- F3 Sc1 (Pnma, #62): r2SCAN meta-GGA mean surface energy of the equilibrium shape 0.52 J/m², share of the equilibrium shape on its main form of face 46 %, flatness of the equilibrium shape 2.15, elongation of the equilibrium shape 1.12, sphericity of the equilibrium shape 0.82, formation energy of a 5 nm particle -4.173 eV per atom